DFT results

AlAsBa2, (010) surface slab, slab thickness of about 8 Å, indexed in the ordered cell, Al atoms nearest the surface replaced with Ga; DFT (PBE); density of states within about 0.2 eV of the Fermi level 0.988 states/eV per atom
Mg3ZnS2O2 (space group Cmmm); PBEsol+D3 (remark: doubtful: it includes the strain energy of another functional's geometry); energy of mixing from Mg3ZnO4 and Mg3ZnS4 in the Cmmm structure 330.7 meV/atom
N2SiZn (space group P3m1), (11-20) surface plane, 10.7 Å slab; DFT (PBE); electron affinity 4.09 eV
IrNbSi (space group Pnma), (001) surface plane, 14.5 Å slab; DFT-LDA; work function 4.31 eV
rutile F2Mn (space group P42/mnm), Bi_Mn, 1-in-8 replacement; HSE06 hybrid DFT; calculated widest gap near the Fermi level 2.532 eV; calculated gap between filled and empty levels 1.676 eV; largest spin moment on one atom 4.637 μB; vs experimental value: undoped F2Mn (rutile, P42/mnm): band gap 9.0 eV
Al2InN4Sc (space group Pmmm); DFT-LDA; bulk modulus 233 GPa
InN, (10-10) surface plane, 9.2 Å slab; r2SCAN meta-GGA; surface energy 1.43 J/m²
SnPtSe4 (space group P2/m), sheet, 4 layers; optB88-vdW; calculated smallest direct gap 0.699 eV
D023 ZrAl3 (space group I4/mmm), Ga substituting for Al (site 2 of 3), 16.7% Ga; SCAN; density of states within about 0.4 eV of the Fermi level 0.256 states/eV per atom
alpha-SiZr, (100) surface plane, 10.4 Å slab; r2SCAN meta-GGA; work function 2.58 eV
Al2CS (space group R3m); DFT (PBEsol); electron effective mass 0.32 electron masses
MgO2Zn (space group P3m1), Al_Zn (site 3 of 3), 1-in-9 replacement; DFT (PBEsol); lattice constant a 3.230 Å; lattice constant c 15.76 Å; mean distance from the doped site to its 4 nearest neighbours 1.806 Å; change in volume per atom -0.079 %
Al4Co3 (space group Cm); DFT-LDA; density of states within about 0.2 eV of the Fermi level 0.638 states/eV per atom
AsB (space group P-6m2), two-dimensional (2D) nanosheet, 3 layers thick; HSE06@PBE; ionization energy 5.05 eV
AlO4Ta (space group C2/m), (110) surface plane, 7.2 Å slab; DFT-LDA (remark: doubtful: it includes the strain energy of another functional's geometry); surface energy 1.01 J/m²
Al2CuTi (space group Pmn21), (100) surface plane, 4.1 Å slab; DFT (PBE); work function 4.31 eV